First-principles data

With transition-state theory on ωB97M-V//r2SCAN+rVV10, we obtain for the etch step (*Ge)2SiCl2 + Cl2(g) → (*Ge)SiCl3 + *GeCl (Cl2 breaking the Si-Ge back bond; once the site has reacted with 1 Cl2; Ge in place of two of the site's Si neighbours) on mono-Cl-terminated Si(100)-(2×1) (one Cl bonded to each dimer atom) (A = 1.18 nm² per surface cell) (remark: r2SCAN+rVV10 missed its lab check on barriers; a lower path may exist; includes the strain of a crowded layer) a base-10 logarithm of the forward rate per unoccupied site in s⁻¹, from the gas at 1 Torr, 25 °C of -5.6, a base-10 logarithm of the forward rate per unoccupied site in s⁻¹, from the gas at 1 Torr, 250 °C of -2.2, a base-10 logarithm of the forward rate per unoccupied site in s⁻¹, from the gas at 1 Torr, 600 °C of -0.3, a log10 of the surface reaction rate constant in s⁻¹ at 25 °C, from the adsorbed state of 1.1 and a log10 of the surface reaction rate constant in s⁻¹ at 250 °C, from the adsorbed state of 5.5.
With transition-state theory on HSE06-D3(BJ)//r2SCAN+rVV10 with a CCSD(T) cluster correction, we obtain for the etch step (*O)2(*S)SiF + HF(g) → (*O)2SiF2 + *SH (HF breaking the Si-S back bond; S in place of one of the site's O neighbours) on α-cristobalite SiO2(101) with 4.9 single silanols per nm² (1.63 nm² cell) (remark: r2SCAN+rVV10 missed its lab check on barriers; a higher saddle may lie on the way) a log10 of the forward rate per vacant site (s⁻¹) from the gas at a reactant partial pressure of 1 Torr and 250 °C of -9.1, a log10 of the forward rate per vacant site (s⁻¹) from the gas at a reactant partial pressure of 1 Torr and 600 °C of -4.4, a log10 k (k in s⁻¹, reaction from the adsorbed state, 25 °C) of -18.4, a log10 k (k in s⁻¹, reaction from the adsorbed state, 250 °C) of -5.1 and a log10 k (k in s⁻¹, reaction from the adsorbed state, 600 °C) of 2.0.
With transition-state theory on HSE06-D3(BJ)//r2SCAN+rVV10, we obtain for the reaction SiH4(g) → SiH3* + H* (dissociative adsorption; SiH3 goes to the Ge atom and H to the Si atom) at the two atoms of one dimer (bare Si and bare Ge) on bare Si(001)-2×1 surface (lateral cell area of 2.36 nm²) (remark: r2SCAN+rVV10 missed its lab check on barriers) a log10 of the rate in s⁻¹ per unoccupied site for gas-phase reactant at 1 Torr crossing the barrier at 400 °C of 3.6, a log10 of the rate in s⁻¹ per unoccupied site for gas-phase reactant at 1 Torr crossing the barrier at 600 °C of 3.5, a log10 of the rate in s⁻¹ per unoccupied site for gas-phase reactant at 1 Torr crossing the barrier at 800 °C of 3.5, a log10 of the rate in s⁻¹ per unoccupied site for gas-phase reactant at 1 Torr crossing the barrier at 1000 °C of 3.5, a log10 of the surface reaction rate constant in s⁻¹, starting from the adsorbed state, at 400 °C of 9.1 and a log10 of the surface reaction rate constant in s⁻¹, starting from the adsorbed state, at 600 °C of 9.9.